{"formula": "hexagonal AlNb2", "sg": "P63/mmc", "case": "neutral Al-site vacancy, 36-atom cell, Nb-rich growth conditions", "xc": "PET-OMat-S (machine-learned potential)", "formation enthalpy [eV]": 1.8}
{"formula": "tetragonal YVRu2", "sg": "P4/mmm", "xc": "PBEsol", "unit-cell edge length a [angstrom]": 3.082, "cell parameter along the c axis [angstrom]": 6.695, "density [g/cc]": 8.929, "⟨d_NN⟩ [angstrom]": 2.671, "minimum atomic pair distance r_min [angstrom]": 2.585}
{"formula": "LiMgPdHg", "sg": "F-43m", "case": "(110) surface, 6.9 Å film", "xc": "PBE", "work function [eV]": 3.9}
{"formula": "rhombohedral MnFePtNi", "sg": "R3m", "case": "(11-20) facet, t_film = 4.0 Å", "xc": "PBEsol", "remark": "not the ground state", "magnetization M [μB/atom]": 1.9}